An O atom (neighbours Zn at 1.90 Å (which has 5 O), In at 2.04 Å (5 O), In at 2.09 Å (6 O)) in amorphous phase of In-Ga-Zn-O with 1:1:2 cation stoichiometry (defect-free, quenched sample 1, rearranged to a lower form, 1 eV broadening, energy scale calibrated to ZnO's measured peak) was studied in r2SCAN with half a core hole (remark: such values missed their lab check; a learned potential made the glass), where its X-ray absorption onset E_onset at the O K edge (0.25 Mb criterion) equals 531.12 eV, its O K-edge absorption centroid position in the 528–548 eV window equals 538.66 eV, its energy position of peak 1 of 4 in the O K-edge X-ray absorption near-edge structure equals 532.9 eV, its O K-edge absorption peak energy (2nd of 4 peaks) equals 535.3 eV, its O K-edge photoabsorption peak location (no. 3 of 4) equals 539.0 eV and its oxygen K-edge absorption peak energy (4th of 4 peaks) equals 544.3 eV.